CdZn3SeSTe2 in Cm, Cl substituting for S, 1 in 4 | PET-MAD-S 1.6 (machine-learned potential) | substitution energy E_sub 0.37 eV
Co3InSnS2 in R-3m, P substituting for Sn, 1 in 4 | PET-OMat-S (machine-learned potential) | substitution energy E_sub 0.91 eV
orthorhombic Ge₃N₈Si₂Zr in Imm2, No. 44, Ge-site Sn (Sn_Ge) (6-fold site), 1/6 substitution | LDA (remark: doubtful: it includes the strain energy of another functional's geometry) | substitution energy E_sub 1.25 eV
rhombohedral ordered Mg₀.₅Hg₀.₅Se in R3m, No. 160, Se-site P (P_Se) (next to 1 Hg and 3 Mg), 1/14 substitution | PBEsol | substitution energy E_sub 2.30 eV